First-principles data

- the third transition state in the aqueous cleavage of the Si-O bond of Si(OSiH3)(OH)2-OSiH3 (a cluster model of SiO2) by NH3, 3 further explicit waters, etchant at 1 mol/L, associative path; at this point: 3 H transfers: ωB97M-V/SMD//B3LYP-D4 Si-O Wiberg bond order (bond to the leaving group) 0.48, intrinsic atomic orbital charge on the central Si 1.79 e, intrinsic atomic orbital charge on the leaving O -0.98 e
- cubic Cu [Fm-3m, No. 225], in hydrostatic tension: PBEsol hydrostatic tensile stress (at 0.8% mean linear strain) 3.76 GPa, hydrostatic tensile stress (at 2% mean linear strain) 8.54 GPa, hydrostatic tensile stress (at 4% mean linear strain) 14.6 GPa, hydrostatic tensile stress (at 6% mean linear strain) 18.8 GPa, hydrostatic tensile stress (at 8% mean linear strain) 21.5 GPa, hydrostatic tensile stress (at 10% mean linear strain) 23.1 GPa
- amorphous In-Ga-Zn oxide (In:Ga:Zn = 1:2:1), Zn atom (bonded to 5 O; to 4 O without the defect; 3.62 Å from the defect) at an O vacancy holding two H (charge 0; as two H on metals; the missing O was bonded to 1 In, 2 Ga and 1 Zn; nearest metals Ga at 1.8 Å, Ga at 2.1 Å, In at 2.1 Å, Zn at 2.6 Å and Zn at 3.6 Å): HSE06 on r2SCAN geometries (remark: such values missed their lab check; a learned potential made the glass; the sign means little, as η is near 1) quadrupole coupling C_Q of ⁶⁷Zn -23.1 MHz
- amorphous In-Ga-Zn oxide (In:Ga:Zn = 1:4:1), O atom (bonded to 2 Ga and 1 Zn; 2.93 Å from the defect) at an O vacancy holding two H (charge 0; as two H on metals; the missing O was bonded to 3 Ga; nearest metals Ga at 1.8 Å, Ga at 2.0 Å, Ga at 2.4 Å, Ga at 2.8 Å and Zn at 3.2 Å): r²SCAN (remark: not checked against measurements; a learned potential made the glass; with the core hole its sign may differ) initial-state O 1s binding-energy shift (relative to its element's mean in the defect-free film) 0.09 eV, initial-state O 1s binding-energy shift (relative to the same atom without the defect) -0.08 eV
- single Mn atom on freestanding 1T-PtSe2 monolayer with two Se vacancies at nearest sites on opposite faces: RPBE on r2SCAN+rVV10 geometries (remark: the same calculation in r2SCAN+rVV10 missed its lab check; a lower state that displaces an atom of the sheet isn't counted) binding energy (at its deepest site, against the free atom, positive if bound) 3.36 eV, energy relative to an adatom on the pristine sheet (at its deepest site) -1.94 eV
- the gas-phase dissociative ionization e⁻ + SiMe3(SH) → SiMe2(SH)⁺ + CH3 + 2 e⁻: CCSD(T)//ωB97X-D3(BJ) (remark: not checked against measurements) thermochemical threshold energy at 0 K 10.18 eV
- single Rh atom on free-standing graphene with a C monovacancy: HSE06+rVV10 on r2SCAN+rVV10 geometries (remark: the same calculation in r2SCAN+rVV10 missed its lab check) binding energy (at its deepest site, against the free atom, positive if bound) 7.94 eV, energy relative to the free atom (at the transition state for passing through) -3.94 eV, energy relative to an adatom on the pristine sheet (at its deepest site) -6.67 eV, energy relative to an adatom on the pristine sheet (at the transition state for passing through) -2.67 eV
- otherwise H-covered Si(001)-2×1, band of the antisymmetric Si-H stretch of SiH3 bonded to Ge (2 modes per cell) at the reacting site after the step SiH4(g) → SiH3* + H* (at the two atoms of one dimer (bare Si and bare Ge)), 2.4 nm² cell: rev-vdW-DF2 (remark: the product may have lower forms) mean length of the stretching bonds 1.496 Å
- 3.12 cat.% Si-doped tetragonal ZrO2 (P42/nmc) with 3.12% uncompensated O vacancies per O site, stress-free, one quasi-random Zr31SiO62 cell: PBEsol (remark: the same calculation in r2SCAN+rVV10 missed its lab check) mean static permittivity (at fixed strain) 41.8, lowest principal static permittivity (at fixed strain) 22.7, middle principal static permittivity (at fixed strain) 50.7, highest principal static permittivity (at fixed strain) 51.9
- Mo + Lu system (two neutral atoms in free space), lowest electronic state found, head-on collision, by centre-of-mass energy: scalar-relativistic ωB97M-V (remark: not checked against measurements) distance of closest approach (at 1000 eV) 0.699 Å, distance of closest approach (at 3000 eV) 0.518 Å
- gas-phase dissociative electron attachment e⁻ + ZnEtPh → ZnEt + Ph⁻: PBE0-D3(BJ)//ωB97X-D3(BJ) (remark: not checked against measurements) thermochemical threshold energy at 0 K 2.41 eV
- an adlayer of C6H6 on Ru/Si-terminated CsCl-type RuSi(110), 1.7 nm² cell: rev-vdW-DF2 work function (0.6 per nm²) 4.62 eV, mean Bader charge per adsorbate (0.6 per nm²) -0.13 e, work function (1.2 per nm²) 4.26 eV, mean Bader charge per adsorbate (1.2 per nm²) -0.18 e
- one added water molecule (whole or as two hydroxyls) in amorphous In-Zn oxide (In:Zn = 2:1), at a site beside a void where it rests at charge 0 as two hydroxyls, with O bonded to Zn at 1.99 Å, In at 2.29 Å, In at 2.33 Å, and O bonded to Zn at 1.94 Å, Zn at 2.06 Å, In at 2.37 Å: HISS (remark: a learned potential made the glass; not checked against measurements, and a related check on crystals missed; one site in one model; includes a lasting rearrangement of the glass) energy as two hydroxyls less that as the whole molecule -1.01 eV
- short-circuited W(110)/Pca2_1-Hf0.5Zr0.5O2(001)/W(110) heterostructure, 8 cation planes thick, ordered alloy, bcc W strained to fit the film, abrupt single-domain model, polarization counted from cubic fluorite, with 1/2 O added for each outermost cation at its top interface, polarized away from the top interface, at the interface that the polarization points away from: r2SCAN+rVV10 (remark: not checked against measurements) areal density of contacts from the film's O to the electrode's W 25.2 per nm², shortest length of contacts from the film's O to the electrode's W 1.97 Å, mean length of contacts from the film's O to the electrode's W 2.14 Å, areal density of contacts from the film's Hf to the electrode's W 11.4 per nm², shortest length of contacts from the film's Hf to the electrode's W 3.11 Å, mean length of contacts from the film's Hf to the electrode's W 3.54 Å
- amorphous In-Ga-O with In:Ga = 1:5, H atom (neighbours Ga at 2.13 Å (which has 4 O), Ga at 2.17 Å (4 O); nearest O at 1.93 and 2.25 Å) with the most spin in its sphere at interstitial H (charge 0; as H on metal; nearest metals Ga at 2.1 Å, Ga at 2.2 Å, Ga at 2.9 Å, Ga at 2.9 Å and In at 3.1 Å): HSE06 on r2SCAN geometries (remark: a learned potential made the glass; the structure isn't a minimum in HSE06; this form is never the stable one in HSE06) isotropic ¹H hyperfine coupling 1111 MHz, principal ¹H hyperfine value (smallest in size) 1104 MHz, principal ¹H hyperfine value (middle in size) 1111 MHz, principal ¹H hyperfine value (largest in size) 1119 MHz
- rhombohedral LaAlO3, substitutional Ge impurity at the Al site, charge +1, atom: Al with 6 O at 1.89 to 1.94 Å, 3.8 Å from the defect: HSE06 ΔSCF on r2SCAN geometries (remark: such values missed their lab check, which had only other elements) core-level Al 2p binding-energy shift (relative to the perfect crystal) 0.19 eV
- gaseous WO(SiCl2F)F3: ωB97X-D3(BJ) dipole moment 0.57 D
- monoclinic HfO2, substitutional Os impurity at the Hf site, net spin 1 μB at charge +3 and 2 μB at charge +2: DD-r2SCAN (remark: the host also self-traps holes; such values missed their lab check) vertical photoionization energy (hole release from charge +3) 1.61 eV
- dried amorphous SiO2, with strained, exposed Si and 1.4 free OH per nm², C atom (bonded to 2 H, O and C) of intact adsorbed EtOH, coverage 0.69 per nm²: r2SCAN on r2SCAN+rVV10 geometries (remark: one small patch, and a learned potential made the glass; the surface is metastable, as it has a lower form) Bader charge of C (ground state) 0.36 e, Bader charge of C (with the core hole, counting its charge) -0.62 e, adsorbate's gain of Bader electrons with the core hole (which overstates the charge transfer) 0.12
- Ti(NH)Cl4* fragmentation step giving TiCl4* + NH* on a TiN(100) slab with an N/Ti mixed termination: harmonic transition-state theory on RPBE//rev-vdW-DF2 (remark: the barrier may be too low, as DFT didn't follow the whole path) log10 of the forward rate constant in s⁻¹ (200 °C) -9.2, log10 of the forward rate constant in s⁻¹ (300 °C) -5.4, log10 of the forward rate constant in s⁻¹ (400 °C) -2.7, log10 of the backward rate constant in s⁻¹ (300 °C, per site at unit coverages) -2.8
- amorphous Si4O5N2 network, one HCl molecule, at one cell's bottleneck, in a ring of 6 Si, 1 N and 5 O atoms, centred 1.93 Å from the nearest atom of the undisturbed glass, closest contact H to O 2.25 Å: PBE0-D3(BJ) on r2SCAN+rVV10 geometries (remark: not checked against measurements; a learned potential made the glass; for the intact gas, which may also react with the glass) barrier to permeation (highest point of the easiest path through the glass, relative to the free gas) 2.34 eV, barrier to diffusion (highest point of the easiest path through the glass, relative to the lowest site) 2.81 eV
- amorphous Zr2Al2O7, reaction Zr-O + H2O → Zr-OH + H-O of one molecule with one Zr-O bond, mean over 3 typical bonds: rev-vdW-DF2 on r2SCAN+rVV10 geometries (remark: the same calculation in r2SCAN+rVV10 missed its lab check on reaction energies; a learned potential made the glass; the search is unsure in glasses with a metal; many such bonds gave no path; at some sites the attacked bond doesn't fully break) reaction energy (from the free gas and the empty glass, negative if favourable) 1.66 eV
- CH3NCH2 adsorbed on Al-terminated Al3Ti(110): rev-vdW-DF2 zero-point energy change on adsorption 0.04 eV, work function change on adsorption (one adsorbate per 1.4 nm²) -0.15 eV, highest harmonic wavenumber of the adsorbate 2964 cm-1
- oxygen vacancy near the a-Al2O3/a-InGa3Zn2O8 interface, 0.8 Å into the amorphous InGa3Zn2O8 from interface 2, total charge +2, reaction: H in the O vacancy + H on a nearby anion → the vacancy + H2: HSE06 + transition-state theory with a kT/h prefactor (remark: one path at one site in one model; the reactants have a lower arrangement; not checked against measurements) log10 of the zero-point-corrected forward rate per second (at 125 °C) 5.8, log10 of the zero-point-corrected forward rate per second (at 400 °C) 8.9